Compound, Case, Method, Remark, Result
bare Cu(111) surface, "reaction Si(nBu)(OH)3 → Si(nBu)(OH)2* + OH* (Si(nBu)(OH)3 = butyltrihydroxysilane), in-plane cell area 0.88 nm²", optB88-vdW//r2SCAN+rVV10, r2SCAN+rVV10 missed its lab check on barriers; crowded by its periodic images, reaction barrier from the adsorbed state 1.44 eV
"(0001)-oriented α-Al2O3 with a hydroxylated surface, 15.3 bridge-bonded OH per nm²", "reaction O-H* + O-BCl2* → (O)2BCl* + HCl (later ligand exchange; following O-H* + BCl3 → O-BCl2* + HCl; the grafted B is bonded to one O of the surface), in-plane supercell area 1.37 nm²", HSE06-D3(BJ)//r2SCAN+rVV10, r2SCAN+rVV10 missed its lab check on barriers, "activation energy Ea 0.45 eV; energy barrier of the reverse surface reaction, from adsorbed products 0.88 eV; overall kinetic barrier for reaction and desorption (largest cumulative climb between any state and a later one) 0.63 eV"
OH-terminated amorphous SiO2 (4.1 OH nm⁻²), "reaction O-H* + Si2Cl6 → O-SiCl3* + SiHCl3, in-plane cell area 1.45 nm²", optB88-vdW//r2SCAN+rVV10, r2SCAN+rVV10 missed its lab check on barriers; a lower path may exist; one patch of a glass that a learned potential made; the slab has a lower form, reaction barrier from the adsorbed state 1.74 eV; transition-state energy relative to the separated reactants 0.72 eV
"amorphous Si3N4 with 4.3 NH2 and 4.3 NH per nm², carrying the product of RuO4 → RuO4* (with new covalent bonds)", "reaction RuO2(μ-O)2* + H2 → RuHO(OH)(μ-O)2*, in-plane cell area 1.16 nm²", optB88-vdW//r2SCAN+rVV10, not checked against measurements; a spin crossing wasn't calculated; its edge-sharing tetrahedra may be unusually reactive; its electronic state is in doubt; one patch of a glass that a learned potential made; the precursor's own reaction is doubtful; the slab has a lower form, reaction barrier from the adsorbed state 1.10 eV; transition-state energy relative to the separated reactants 0.99 eV
"hydroxylated (001) surface of monoclinic HfO2, bearing 7.6 bridging OH groups per square nanometre", "reaction O-H* + O-MoO2Cl* → (O)2MoO2* + HCl (later ligand exchange; following O-H* + MoO2Cl2 → O-MoO2Cl* + HCl; the grafted Mo is bonded to two O and one OH of the surface), in-plane supercell area 1.06 nm²", ωB97M-V//r2SCAN+rVV10, r2SCAN+rVV10 missed its lab check on barriers; a lower path may exist; the products lie above the transition state; the saddle covers only part of the step, activation energy Ea 0.57 eV; overall kinetic barrier for reaction and desorption (largest cumulative climb between any state and a later one) 1.83 eV
(2×1)-reconstructed Si(100) carrying one H on every dimer atom, "etch step H2O2(g) → H2O (near the surface, with no covalent bond to it) + O (on the site's own Si and its neighbour Si), with the surface's Si-Si parted (the first reaction of H2O2 near the Si-Si back bond of (*O)(*Si)(*SiH)SiH; O inserted in one of its back bonds), 1.18 nm² slab cell", r2SCAN+rVV10, this method missed its lab check on barriers; another bond may react more easily, energy barrier from the adsorbed state 0.52 eV; transition-state energy relative to the separated reactants 0.15 eV; reverse barrier 5.97 eV; overall energy barrier (largest energy rise from any state to any later state) 0.52 eV
F-terminated Si0.5Ge0.5(100)-(2×1) surface with one F per dimer atom, "etch step F2(g) → F (on its neighbour Si and a further Si) + F (on its neighbour Si), with the surface's Si-Si parted (the first reaction of F2 near the Ge-Si dimer bond of (*Si)2(*SiF)GeF), four-coordinate germanium site, initial bond distances 1.74 Å to fluorine and 2.40, 2.41 and 2.46 Å to silicon, 1.22 nm² cell", r2SCAN+rVV10, this method missed its lab check on barriers; another bond may react more easily; one random arrangement of the alloy; the saddle may be that of another motion, energy barrier from the adsorbed state 0.04 eV; transition-state energy relative to the separated reactants -0.17 eV; reverse barrier 6.21 eV; overall energy barrier (largest energy rise from any state to any later state) 0.04 eV
InF3(01-12) surface, "ligand transfer F* + Si(CH3)4 → CH3* + SiF(CH3)3, which hands CH3 to a top In atom (originally bonded to 6 F), 1.17 nm² slab cell", r2SCAN+rVV10, this method missed its lab check on barriers; a lower path may exist, "energy barrier from the adsorbed state 0.87 eV; transition-state energy relative to the separated reactants 0.43 eV; transition-state energy relative to the adsorbed products 1.49 eV; overall barrier height with desorption, max(Ej − Ei) for state j after state i 1.05 eV"